Calculated properties

gaseous NiFCl, name: chlorofluoronickel | binary-encounter-Bethe (BEB) theory on G0W0 levels//ωB97X-D3(BJ) (remark: not checked against measurements) | maximum total electron-impact ionization cross section 7.26 Å² | electron energy at the peak of the ionisation cross section 102 eV
B at the [1-10]-tilt Σ3 (112) coherent twin boundary in body-centered cubic W, interstitial, 8.13 solute atoms per nm² | r²SCAN | shortest B–W interatomic distance 2.10 Å | Bader charge of the B solute -1.19 e | solute-induced expansion normal to the boundary (relative to the clean boundary) 0.39 Å